Relaxed structures from a DFT study of a P vacancy near the interface of HfO2 on In-terminated InP(001)

They can include metastable forms and reference structures, such as a clean host or a free molecule. Learned potentials proposed many of the starting structures, and made any amorphous part.

A periodic cell (H2Hf40In48O91P39, charge -4, net moment 1 μB), relaxed in r2SCAN:
220
Lattice="11.8136 0 0 0 11.8136 0 -0.8021 0.7051 27.9106" pbc="T T T"
O 1.335 1.619 0.201
In 9.142 5.537 0.186
In 11.723 8.797 0.298
In 5.269 9.143 0.358
In 8.631 0.135 0.702
In 11.507 3.078 0.815
In 2.756 0.11 1.183
P 7.113 4.587 1.404
P 9.963 7.533 1.641
P 1.223 4.825 1.742
P 4.26 1.976 1.848
P 6.876 10.636 1.907
In 4.514 6.928 2.058
P 1.095 10.317 2.053
P 9.956 1.662 2.174
In 8.315 8.98 3.215
In 8.325 3.297 3.264
In 2.662 3.435 3.319
In 11.472 6.146 3.252
In 5.548 0.311 3.417
In 2.809 8.793 3.379
In 11.479 0.112 3.477
P 6.788 7.423 4.531
P 4.232 4.93 4.618
P 1.188 1.75 4.734
P 9.897 4.716 4.737
P 9.877 10.437 4.76
P 4.026 10.611 4.835
P 6.989 1.809 4.872
P 1.047 7.595 4.855
In 11.408 3.187 6.139
In 8.356 6.227 6.126
In 5.598 9.025 6.105
In 8.482 0.209 6.192
In 5.411 3.336 6.183
In 2.617 6.083 6.172
In 2.571 0.269 6.277
In 11.382 9.057 6.271
P 9.986 1.667 7.689
P 4.052 1.771 7.729
P 1.073 4.653 7.665
P 6.983 4.688 7.723
P 4.055 7.623 7.69
P 9.9 7.572 7.72
P 7.028 10.517 7.678
P 1.068 10.572 7.732
In 8.476 3.159 9.101
In 11.426 6.124 9.134
In 2.561 9.068 9.149
In 5.55 12.035 9.06
In 2.535 3.22 9.153
In 5.497 6.15 9.185
In 8.487 9.062 9.188
In 11.426 12.019 9.228
P 7.027 1.635 10.601
P 9.968 4.615 10.6
P 4.083 10.584 10.567
P 1.1 1.746 10.674
P 3.955 4.704 10.702
P 1.069 7.598 10.668
P 7.021 7.583 10.689
P 10.015 10.45 10.73
In 5.472 3.112 11.966
In 5.532 9.124 12.048
In 2.638 12.067 12.022
In -0.322 3.285 12.134
In 8.521 6.051 12.103
In 8.478 11.93 12.077
In 2.46 6.164 12.241
In 11.43 8.936 12.307
P 9.964 1.696 13.44
P 6.944 4.538 13.444
P 1.29 10.552 13.522
P 4.119 1.659 13.617
P 4.056 7.735 13.576
P 6.988 10.514 13.618
P 9.956 7.339 13.744
P 0.904 4.786 13.807
In 11.344 11.893 14.701
In 8.276 2.921 14.836
In 2.785 3.442 14.766
In 5.59 6.155 14.799
In 8.391 8.904 14.993
In 2.938 9.41 15.119
In 5.724 12.133 15.124
O 10.177 10.204 15.171
O 3.972 5.063 15.595
In 11.035 5.995 15.769
O 7.239 1.483 15.926
O 9.494 4.305 15.86
O 7.086 7.181 15.871
O 4.464 10.609 16.064
H 2.113 8.956 16.555
O -0.361 7.932 16.705
O 2.519 3.07 16.823
O -0.15 11.807 16.756
Hf 10.738 9.85 17.04
O 0.999 5.639 17.138
O 8.644 9.024 17.145
Hf 3.171 5.107 17.457
O 5.087 1.145 17.565
O 7.036 3.61 17.67
Hf 8.968 4.068 17.769
O 3.033 7.115 17.829
O 6.843 11.224 17.77
O 9.138 2.025 17.901
O -0.041 2.813 17.942
O 10.292 5.737 17.872
Hf 7.226 7.387 17.86
Hf 4.862 10.852 17.996
Hf 7.136 1.504 18.141
Hf 3.425 2.002 18.244
Hf 1.008 7.536 18.22
O 4.44 3.828 18.332
O 5.497 6.285 18.314
O 5.867 8.789 18.279
O 0.596 9.526 18.35
O 9.773 11.121 18.29
Hf 10.957 1.061 18.39
O 2.959 11.773 18.427
Hf 0.111 4.543 18.797
O 7.882 5.59 18.917
Hf 8.132 10.168 19.028
O 2.086 4.831 19.219
Hf 6.026 4.549 19.433
Hf 4.285 7.637 19.417
O 8.543 7.962 19.384
O 3.998 9.741 19.525
O 9.964 4.149 19.584
O 0.493 11.88 19.603
Hf 1.896 10.405 19.689
O 6.332 2.563 19.814
O -0.189 6.805 19.842
O 2.168 8.147 19.935
O 7.757 12.248 19.871
Hf 9.55 6.308 20.016
O 3.139 2.455 20.152
O 10.436 1.46 20.493
O 4.207 5.621 20.456
O 6.84 9.786 20.616
O 9.532 10.13 20.587
O 5.038 12.063 20.6
O 0.35 4.027 20.769
Hf 2.361 4.275 21.197
O 0.579 9.866 21.319
Hf 11.009 11.444 21.267
Hf 6.794 1.38 21.4
O 6.541 4.955 21.437
O 4.894 7.98 21.36
Hf 5.014 10.19 21.433
Hf 10.286 3.257 21.461
O 2.874 11.059 21.486
O 9.351 5.193 21.712
Hf 1.054 7.753 21.747
Hf 3.421 1.224 21.766
O 8.281 2.702 22.008
Hf 8.253 9.88 22.122
O 2.007 2.628 22.291
Hf 5.051 6.087 22.318
O 1.862 5.937 22.362
O 5.067 2.035 22.504
O 8.291 7.956 22.464
O 6.755 11.393 22.569
O 0.487 12.222 22.613
O 9.731 11.169 22.837
O -0.415 7.704 22.936
O 2.358 8.742 22.946
O 3.984 4.453 22.968
O -0.553 3.301 23.187
Hf 7.915 4.571 23.163
Hf 1.683 10.654 23.291
O 4.678 10.163 23.402
O 2.781 0.72 23.749
O 6.572 6.014 23.791
Hf 0.817 2.027 23.93
O 4.063 6.744 24.077
O 8.061 9.829 24.244
O 6.623 3.234 24.315
O 9.138 5.909 24.286
O 0.002 9.991 24.318
Hf 4.653 2.964 24.425
O 9.036 3.415 24.544
Hf 2.255 5.646 24.493
Hf 8.098 7.722 24.465
Hf 6.275 10.887 24.614
O 10.899 0.856 24.748
O 2.283 3.522 24.662
O 6.052 8.397 24.689
O 0.203 5.871 24.79
Hf 3.799 8.75 24.811
Hf 9.919 10.764 24.829
O 5.265 0.89 24.913
Hf -0.06 8.007 24.95
O 2.52 10.333 25.124
Hf 10.462 4.643 25.229
O 1.998 7.587 25.247
O 8.023 12.033 25.197
O 9.822 8.568 25.341
Hf 7.904 2.124 25.618
Hf 5.569 6.494 25.674
O 0.007 3.179 25.774
Hf 3.466 12.038 25.829
O 1.479 1.167 25.919
O 4.963 4.568 25.856
O 4.901 10.406 26.074
O 7.432 6.829 26.326
O 3.779 2.346 26.4
O 4.277 7.688 26.534
O 2.196 5.175 26.624
Hf -0.58 1.174 26.652
Hf 1.904 3.211 26.683
O 10.661 11.051 26.782
O 9.493 2.082 26.922
O 0.164 8.163 27.048
O 9.875 5.036 27.123
O 6.756 2.195 27.253
In 2.001 7.114 27.696
In 5.209 3.49 27.827
O 3.188 11.602 27.769
H 8.559 11.259 27.872

A periodic cell (H2Hf40In48O91P39, charge -2, net moment 1 μB), relaxed in r2SCAN:
220
Lattice="11.8136 0 0 0 11.8136 0 -0.8021 0.7051 27.9106" pbc="T T T"
H 9.45 10.543 0.054
O 1.339 1.615 0.214
In 9.075 5.64 0.224
In 11.745 8.866 0.28
In 4.739 9.07 0.272
In 8.548 0.081 0.683
In 11.474 3.084 0.749
In 2.7 0.162 1.191
P 7.042 4.62 1.542
P 1.329 4.804 1.647
P 10.053 7.525 1.658
P 6.749 10.379 1.726
P 4.33 1.911 1.888
P 9.955 1.618 2.143
P 1.218 10.21 2.082
In 5.242 6.313 3.126
In 3.166 8.602 3.147
In 8.391 8.972 3.101
In 2.638 3.317 3.246
In 11.593 6.099 3.206
In 5.621 0.154 3.335
In 8.387 3.248 3.309
In 11.514 11.845 3.422
P 1.225 1.652 4.696
P 10.027 4.653 4.702
P 7.037 7.464 4.673
P 1.265 7.555 4.699
P 9.927 10.357 4.711
P 7.071 1.65 4.81
P 4.161 4.624 4.793
P 4.107 10.477 4.761
In 11.488 3.101 6.137
In 11.527 8.972 6.147
In 5.572 3.113 6.246
In 2.635 6.063 6.222
In 8.538 6.081 6.195
In 5.637 9.006 6.172
In 8.575 11.933 6.194
In 2.637 11.961 6.206
P 4.092 1.641 7.708
P 10.055 1.599 7.674
P 1.131 4.58 7.661
P 7.064 4.597 7.713
P 10.041 7.537 7.674
P 4.124 7.557 7.698
P 1.128 10.493 7.679
P 7.113 10.457 7.689
In 2.61 3.145 9.139
In 8.558 3.083 9.121
In 11.5 6.067 9.144
In 2.611 9.017 9.148
In 5.612 11.957 9.081
In 5.573 6.076 9.187
In 8.59 8.992 9.173
In 11.5 11.945 9.206
P 7.078 1.583 10.594
P 1.154 1.688 10.645
P 10.026 4.571 10.592
P 4.126 10.526 10.564
P 4.017 4.645 10.674
P 7.098 7.527 10.658
P 1.126 7.554 10.662
P 10.08 10.402 10.715
In 5.528 3.068 11.967
In 5.593 9.066 12.029
In 2.684 12.024 12.021
In -0.252 3.24 12.121
In 8.572 5.998 12.108
In 8.539 11.884 12.072
In 2.521 6.115 12.229
In -0.327 8.896 12.31
P 10.005 1.675 13.423
P 6.985 4.504 13.443
P 1.322 10.524 13.516
P 4.153 1.635 13.603
P 4.107 7.698 13.558
P 7.026 10.482 13.594
P 9.985 7.322 13.738
P 0.949 4.763 13.78
In 11.373 11.869 14.691
In 8.325 2.893 14.841
In 2.825 3.428 14.755
In 5.627 6.12 14.803
In 8.411 8.883 14.997
In 2.977 9.38 15.1
In 5.766 12.111 15.097
O 10.182 10.198 15.165
O 3.988 5.064 15.595
In 11.017 6.012 15.781
O 7.239 1.489 15.928
O 9.498 4.313 15.868
O 7.101 7.169 15.881
O 4.475 10.621 16.038
H 2.126 8.947 16.529
O -0.39 7.956 16.715
O 2.505 3.088 16.809
O -0.185 11.836 16.753
Hf 10.714 9.876 17.048
O 0.963 5.665 17.122
O 8.623 9.053 17.15
Hf 3.138 5.127 17.438
O 5.068 1.173 17.579
O 7.001 3.64 17.677
Hf 8.93 4.102 17.773
O 3.008 7.132 17.834
O 6.823 11.256 17.779
O 9.11 2.061 17.904
O -0.056 2.844 17.945
O 10.256 5.773 17.885
Hf 7.198 7.415 17.869
Hf 4.842 10.877 17.973
Hf 7.108 1.536 18.151
Hf 3.402 2.03 18.242
Hf 0.986 7.568 18.216
O 4.405 3.869 18.341
O 5.473 6.325 18.342
O 5.833 8.823 18.268
O 0.585 9.562 18.334
O 9.752 11.147 18.31
Hf 10.929 1.096 18.38
O 2.933 11.801 18.409
Hf 0.075 4.573 18.793
O 7.849 5.62 18.929
Hf 8.106 10.196 19.032
O 2.049 4.871 19.205
Hf 5.989 4.586 19.447
Hf 4.253 7.678 19.42
O 8.507 7.997 19.396
O 3.979 9.787 19.525
O 9.928 4.18 19.589
O 0.456 11.92 19.602
Hf 1.868 10.455 19.675
O 6.305 2.607 19.831
O -0.213 6.857 19.847
O 2.143 8.194 19.932
O 7.726 12.29 19.89
Hf 9.524 6.345 20.009
O 3.095 2.496 20.147
O 10.396 1.507 20.492
O 4.165 5.643 20.485
O 6.796 9.838 20.619
O 9.489 10.154 20.607
O 5.005 12.125 20.63
O 0.314 4.076 20.771
Hf 2.318 4.322 21.176
O 0.539 9.914 21.319
Hf 10.953 11.49 21.253
Hf 6.766 1.427 21.413
O 4.853 8.02 21.37
Hf 4.971 10.241 21.425
Hf 10.241 3.303 21.464
O 6.501 5.01 21.468
O 2.833 11.113 21.474
O 9.311 5.247 21.72
Hf 1.005 7.806 21.721
Hf 3.394 1.278 21.762
O 8.246 2.76 22.035
Hf 8.197 9.939 22.134
O 1.978 2.687 22.293
Hf 5.013 6.142 22.332
O 1.83 5.993 22.351
O 5.03 2.111 22.517
O 8.209 8.018 22.5
O 6.704 11.442 22.596
O 0.427 12.282 22.603
O 9.669 11.241 22.837
O -0.463 7.743 22.921
O 2.313 8.788 22.943
O 3.944 4.527 23.042
O -0.606 3.375 23.203
Hf 7.879 4.637 23.17
Hf 1.623 10.706 23.257
O 4.626 10.212 23.399
O 2.734 0.76 23.725
O 6.524 6.073 23.831
Hf 0.758 2.086 23.898
O 4.024 6.81 24.116
O 6.595 3.284 24.343
O 9.085 5.987 24.306
O 8.012 9.898 24.267
O -0.069 10.053 24.289
Hf 4.643 3.029 24.425
Hf 2.202 5.706 24.449
Hf 8.04 7.792 24.486
O 8.995 3.487 24.581
Hf 6.215 10.934 24.636
O 10.816 0.938 24.741
O 2.171 3.611 24.653
O 5.995 8.475 24.74
O 0.155 5.935 24.806
Hf 3.744 8.832 24.778
Hf 9.867 10.834 24.821
O 5.216 0.944 24.921
Hf -0.122 8.073 24.917
O 2.434 10.387 25.104
O 1.953 7.656 25.245
Hf 10.398 4.735 25.261
O 7.957 12.091 25.264
O 9.776 8.625 25.351
Hf 7.875 2.191 25.66
Hf 5.511 6.558 25.695
Hf 3.394 12.109 25.769
O 1.407 1.268 25.852
O -0.081 3.286 25.859
O 4.993 4.623 25.939
O 4.775 10.452 26.057
O 3.713 2.426 26.371
O 7.359 6.895 26.376
Hf -0.609 1.228 26.633
O 2.227 5.265 26.619
O 4.213 7.769 26.614
Hf 1.846 3.305 26.655
O 10.657 11.107 26.774
O 9.461 2.131 26.966
O 0.128 8.204 27.029
O 9.758 5.1 27.172
O 6.725 2.268 27.317
In 2.04 7.279 27.544
O 3.062 11.714 27.702
In 5.123 3.52 27.837

A periodic cell (H2Hf40In48O91P39, charge -2, net moment 1 μB), relaxed in r2SCAN:
220
Lattice="11.8136 0 0 0 11.8136 0 -0.8021 0.7051 27.9106" pbc="T T T"
O 1.317 1.603 0.231
In 9.126 5.511 0.169
In 11.707 8.788 0.277
In 5.339 8.923 0.262
H 9.641 10.538 0.334
In 8.748 0.197 0.683
In 11.598 3.147 0.787
In 2.794 0.031 1.115
P 7.067 4.616 1.424
P 9.975 7.509 1.614
P 1.328 4.921 1.704
P 4.252 1.939 1.787
P 6.883 10.617 1.752
P 1.142 10.262 2.041
P 10.036 1.758 2.172
In 4.952 7.097 2.751
In 8.416 9.09 3.095
In 8.337 3.323 3.244
In 2.69 3.42 3.248
In 11.499 6.168 3.217
In 5.584 0.282 3.319
In 11.548 0.146 3.435
In 2.768 8.826 3.502
P 6.91 7.614 4.542
P 4.225 4.955 4.553
P 1.222 1.8 4.704
P 9.925 4.735 4.694
P 9.916 10.498 4.71
P 7.002 1.79 4.793
P 4.047 10.668 4.814
P 1.018 7.591 4.872
In 11.426 3.212 6.124
In 5.484 3.357 6.115
In 8.397 6.205 6.109
In 5.59 9.12 6.144
In 8.506 0.242 6.167
In 2.63 6.115 6.168
In 2.592 0.328 6.266
In 11.378 9.112 6.261
P 1.095 4.675 7.638
P 10.004 1.694 7.66
P 4.082 1.842 7.678
P 6.995 4.713 7.685
P 9.892 7.611 7.68
P 4.072 7.651 7.663
P 1.087 10.613 7.698
P 7.06 10.567 7.671
In 5.561 0.276 9.041
In 2.551 3.248 9.145
In 8.494 3.182 9.086
In 11.433 6.156 9.105
In 2.566 9.099 9.135
In 5.508 6.174 9.173
In 8.494 9.086 9.19
In 11.438 12.043 9.215
P 4.093 10.62 10.532
P 7.042 1.669 10.582
P 1.112 1.769 10.649
P 9.982 4.643 10.571
P 1.071 7.625 10.639
P 3.971 4.729 10.68
P 7.029 7.599 10.669
P 10.028 10.473 10.711
In 5.484 3.137 11.959
In 5.534 9.148 12.026
In 2.638 12.083 12.01
In -0.315 3.303 12.12
In 8.528 6.064 12.095
In 8.488 11.951 12.067
In 2.461 6.185 12.221
In 11.433 8.952 12.304
P 9.969 1.715 13.433
P 6.953 4.554 13.439
P 4.06 7.753 13.547
P 1.287 10.572 13.509
P 4.126 1.675 13.593
P 6.997 10.526 13.596
P 9.958 7.35 13.736
P 0.912 4.805 13.787
In 2.789 3.454 14.75
In 11.334 11.898 14.703
In 8.275 2.928 14.839
In 5.58 6.167 14.787
In 8.382 8.907 14.993
In 2.932 9.416 15.1
In 5.724 12.139 15.103
O 10.171 10.205 15.169
O 3.967 5.077 15.592
In 11.017 5.997 15.777
O 7.226 1.493 15.925
O 9.485 4.315 15.876
O 7.072 7.185 15.872
O 4.46 10.62 16.041
H 2.115 8.947 16.535
O -0.379 7.926 16.712
O 2.513 3.067 16.805
O -0.167 11.81 16.759
Hf 10.726 9.849 17.04
O 0.973 5.631 17.14
O 8.63 9.026 17.145
Hf 3.148 5.098 17.448
O 5.07 1.142 17.577
O 7.016 3.607 17.685
Hf 8.948 4.068 17.784
O 3.012 7.105 17.838
O 6.828 11.222 17.771
O 9.123 2.024 17.908
O 10.273 5.739 17.902
Hf 7.208 7.381 17.863
O -0.04 2.803 17.957
Hf 4.847 10.845 17.976
Hf 7.119 1.502 18.143
Hf 3.403 1.998 18.24
Hf 0.989 7.528 18.226
O 4.416 3.826 18.338
O 5.483 6.283 18.336
O 5.847 8.786 18.272
O 0.591 9.521 18.346
O 9.762 11.114 18.299
Hf 10.941 1.058 18.393
O 2.945 11.764 18.428
Hf 0.09 4.535 18.805
O 7.862 5.583 18.936
Hf 8.119 10.162 19.022
O 2.065 4.822 19.219
Hf 6.002 4.538 19.442
Hf 4.268 7.634 19.419
O 8.526 7.958 19.385
O 3.991 9.739 19.527
O 9.947 4.134 19.599
O 0.473 11.87 19.612
Hf 1.882 10.402 19.686
O 6.313 2.555 19.827
O -0.199 6.81 19.866
O 2.156 8.146 19.942
O 7.74 12.241 19.879
Hf 9.529 6.305 20.025
O 3.114 2.442 20.158
O 10.419 1.456 20.507
O 4.184 5.591 20.48
O 6.824 9.778 20.618
O 9.519 10.117 20.593
O 5.021 12.063 20.63
O 0.332 4.021 20.784
Hf 2.342 4.259 21.187
O 0.565 9.856 21.335
Hf 10.987 11.437 21.267
Hf 6.778 1.365 21.401
O 4.874 7.961 21.37
Hf 4.998 10.182 21.426
Hf 10.271 3.252 21.472
O 6.515 4.939 21.464
O 2.856 11.048 21.495
O 9.325 5.176 21.725
Hf 1.029 7.741 21.731
Hf 3.396 1.214 21.772
O 8.263 2.688 22.028
Hf 8.239 9.858 22.117
O 1.987 2.623 22.311
Hf 5.031 6.073 22.326
O 1.851 5.93 22.365
O 5.035 2.029 22.524
O 8.264 7.928 22.463
O 6.747 11.376 22.586
O 0.47 12.217 22.62
O 9.708 11.162 22.845
O -0.441 7.675 22.929
O 3.941 4.457 23.022
O 2.338 8.718 22.964
O -0.573 3.311 23.227
Hf 7.887 4.548 23.167
Hf 1.659 10.642 23.283
O 4.659 10.14 23.4
O 2.761 0.707 23.775
O 6.55 5.998 23.823
Hf 0.797 2.01 23.943
O 4.051 6.73 24.112
O 8.054 9.792 24.242
O 6.586 3.212 24.323
O 9.123 5.882 24.297
O -0.019 9.964 24.308
Hf 4.624 2.929 24.428
Hf 2.25 5.601 24.456
Hf 8.081 7.69 24.457
O 9.001 3.382 24.568
Hf 6.272 10.845 24.612
O 2.264 3.489 24.692
O 6.021 8.38 24.717
O 10.898 0.842 24.759
O 0.202 5.837 24.786
Hf 3.772 8.743 24.769
Hf 9.91 10.738 24.825
O 5.264 0.848 24.936
Hf -0.082 7.981 24.921
O 2.499 10.308 25.121
Hf 10.458 4.606 25.197
O 1.987 7.547 25.259
O 9.813 8.531 25.348
O 8.001 11.967 25.268
Hf 7.854 2.085 25.605
Hf 5.537 6.486 25.692
O -0.011 3.151 25.813
Hf 3.46 11.992 25.846
O 4.951 4.561 25.882
O 1.482 1.129 25.987
O 4.886 10.349 26.069
O 7.398 6.817 26.337
O 3.775 2.302 26.418
O 2.208 5.152 26.645
O 4.226 7.714 26.611
Hf -0.6 1.155 26.666
Hf 1.904 3.181 26.706
O 10.67 11.024 26.769
O 9.434 1.995 26.937
O 0.177 8.169 27.038
O 9.865 5.018 27.119
O 6.764 2.216 27.273
In 2.006 7.123 27.564
In 5.201 3.492 27.82
O 3.207 11.409 27.781

A periodic cell (H2Hf40In48O91P39, charge -1), relaxed in r2SCAN:
220
Lattice="11.8136 0 0 0 11.8136 0 -0.8021 0.7051 27.9106" pbc="T T T"
In 0.067 8.643 0.107
O 1.285 1.592 0.207
In 9.122 5.656 0.213
In 4.922 9.317 0.197
H 9.545 10.484 0.186
In 8.703 0.141 0.608
In 11.507 3.11 0.759
P 2.582 8.505 0.949
In 2.442 11.838 1.372
P 7.103 4.622 1.576
P 10.175 7.527 1.646
P 1.39 4.758 1.675
P 6.827 10.377 1.671
P 4.263 1.827 1.828
P 10.037 1.642 2.167
In 8.544 8.999 3.059
In 0.078 0.132 3.181
In 11.665 6.075 3.215
In 5.56 6.26 3.191
In 5.603 0.136 3.255
In 8.44 3.238 3.331
In 2.783 3.318 3.271
In 3.359 8.2 3.321
P 10.214 10.436 4.499
P 4.119 10.38 4.646
P 7.12 1.577 4.747
P 1.347 1.717 4.739
P 10.1 4.631 4.704
P 1.326 7.486 4.743
P 7.236 7.526 4.697
P 4.318 4.634 4.793
In 5.722 9.028 6.14
In 11.61 9.004 6.115
In 8.75 11.915 6.059
In 5.674 3.062 6.232
In 11.571 3.105 6.161
In 8.66 6.077 6.22
In 2.721 11.92 6.167
In 2.751 6.018 6.258
P 10.127 1.58 7.644
P 7.251 10.474 7.601
P 4.18 1.595 7.677
P 1.22 4.569 7.68
P 7.152 4.579 7.687
P 4.225 7.566 7.678
P 10.152 7.557 7.659
P 1.212 10.487 7.663
In 5.732 11.939 9.042
In 2.695 3.1 9.128
In 8.636 3.066 9.107
In -0.22 6.078 9.149
In 2.695 9.01 9.137
In 8.661 8.989 9.145
In 5.658 6.059 9.166
In -0.245 11.932 9.189
P 4.215 10.527 10.534
P 7.154 1.575 10.582
P 1.216 1.669 10.632
P 4.092 4.629 10.643
P 10.1 4.569 10.57
P 7.171 7.521 10.633
P 1.208 7.563 10.663
P 10.141 10.395 10.701
In 5.591 3.055 11.952
In 5.653 9.049 12.01
In 2.75 12.007 12.006
In -0.187 3.232 12.11
In 8.63 5.981 12.093
In 8.605 11.876 12.069
In 2.589 6.092 12.211
In -0.27 8.891 12.306
P 10.056 1.676 13.424
P 7.035 4.496 13.435
P 4.166 7.686 13.543
P 1.365 10.528 13.512
P 4.206 1.629 13.588
P 7.075 10.471 13.581
P 10.021 7.319 13.732
P 1.003 4.763 13.761
In 2.871 3.42 14.739
In -0.406 11.86 14.701
In 8.359 2.874 14.844
In 5.663 6.097 14.805
In 8.433 8.866 15.002
In 3.01 9.36 15.082
In 5.805 12.089 15.08
O 10.195 10.2 15.173
O 4.013 5.066 15.608
In 10.989 6.019 15.796
O 7.232 1.504 15.943
O 9.495 4.311 15.893
O 7.124 7.149 15.902
O 4.479 10.631 16.033
H 2.135 8.899 16.492
O -0.422 7.966 16.732
O 2.499 3.091 16.793
O -0.215 11.855 16.771
O 0.931 5.673 17.123
Hf 10.691 9.89 17.066
O 8.607 9.07 17.161
Hf 3.106 5.123 17.424
O 5.044 1.188 17.616
O 6.964 3.659 17.704
Hf 8.892 4.121 17.791
O 2.994 7.124 17.85
O 6.803 11.276 17.785
O 9.085 2.082 17.929
O 10.217 5.79 17.905
Hf 7.184 7.423 17.886
O -0.055 2.848 17.98
Hf 4.822 10.891 17.97
Hf 7.078 1.558 18.166
Hf 0.972 7.582 18.205
Hf 3.371 2.042 18.25
O 5.818 8.839 18.269
O 0.58 9.579 18.326
O 9.728 11.157 18.34
Hf 10.902 1.112 18.393
O 4.368 3.89 18.364
O 5.462 6.347 18.379
O 2.905 11.811 18.412
Hf 0.04 4.59 18.806
O 7.82 5.632 18.972
Hf 8.071 10.208 19.038
O 2.018 4.87 19.203
Hf 4.233 7.693 19.43
O 8.487 8.01 19.413
Hf 5.946 4.608 19.483
O 3.961 9.804 19.534
O 9.897 4.19 19.606
O 0.423 11.93 19.627
Hf 1.842 10.474 19.675
O -0.221 6.869 19.838
O 6.265 2.629 19.858
O 2.123 8.213 19.931
O 7.678 12.308 19.913
Hf 9.499 6.359 20.032
O 3.047 2.5 20.159
O 10.353 1.511 20.517
O 4.142 5.645 20.518
O 6.742 9.854 20.623
O 9.436 10.157 20.628
O 4.954 12.147 20.669
O 0.271 4.105 20.793
Hf 2.275 4.325 21.163
O 0.501 9.913 21.321
Hf 10.907 11.485 21.257
Hf 6.711 1.442 21.425
O 4.799 8.034 21.4
Hf 10.181 3.308 21.477
O 6.451 5.037 21.528
Hf 4.918 10.256 21.451
O 2.792 11.108 21.497
O 9.258 5.254 21.742
Hf 0.966 7.81 21.678
Hf 3.341 1.287 21.779
O 8.193 2.774 22.067
Hf 8.131 9.93 22.14
O 1.924 2.701 22.306
O 1.827 6.02 22.329
Hf 4.965 6.175 22.375
O 4.963 2.142 22.541
O 8.091 8.009 22.515
O 6.635 11.439 22.614
O 0.377 12.272 22.62
O -0.573 7.683 22.8
O 9.624 11.212 22.859
O 2.227 8.771 22.987
O 3.876 4.569 23.109
O 11.135 3.362 23.228
Hf 7.824 4.667 23.197
Hf 1.569 10.7 23.276
O 4.548 10.198 23.436
O 2.682 0.765 23.742
Hf 0.706 2.085 23.902
O 6.465 6.104 23.902
O 3.976 6.833 24.191
O 9.047 6.012 24.348
O 7.924 9.896 24.266
O -0.118 9.998 24.281
Hf 4.585 3.05 24.443
O 6.53 3.314 24.354
Hf 2.173 5.668 24.404
Hf 7.941 7.795 24.503
O 8.929 3.489 24.616
Hf 6.153 10.934 24.639
O 2.114 3.596 24.673
O 0.137 5.852 24.677
O 10.776 0.898 24.76
Hf -0.239 7.979 24.782
O 5.902 8.509 24.838
Hf 3.638 8.838 24.831
Hf 9.819 10.802 24.822
O 5.17 0.955 24.939
O 2.363 10.41 25.147
Hf 10.369 4.711 25.244
O 1.853 7.638 25.267
O 9.707 8.656 25.277
O 7.892 12.064 25.292
Hf 7.779 2.179 25.64
Hf 5.423 6.611 25.8
Hf 3.317 12.158 25.792
O 1.357 1.271 25.852
O -0.146 3.259 25.885
O 4.959 4.659 26.013
O 4.708 10.5 26.108
O 3.674 2.443 26.354
O 7.297 6.932 26.431
Hf -0.659 1.195 26.647
O 2.182 5.227 26.623
Hf 1.798 3.251 26.686
O 4.092 7.841 26.743
O 10.73 11.036 26.817
O -0.23 7.707 26.865
O 9.361 2.007 26.964
O 9.737 5.046 27.181
O 6.698 2.283 27.337
In 1.74 7.09 27.465
O 2.981 11.853 27.767
In 5.09 3.517 27.88
